We ran WC on cubic RbPbBr3 [Pm-3m] and found that its harmonic mean of the directional hole effective masses is 0.130 m0.
When monoclinic YSc5GaN7 [Cm] is calculated with PBEsol (remark: doubtful: the gap is so narrow that the bands may be inverted), the harmonic mean of the directional hole effective masses is 0.555 m0.
When cubic Li2BiNbO6 [Fm-3m] is calculated with r2SCAN (remark: doubtful), the harmonic mean of the directional hole effective masses is 1.550 m0.
When tetragonal Pb2HfTiO6 [P4/mmm] is calculated with LDA, the harmonic mean of the directional hole effective masses is 0.452 m0.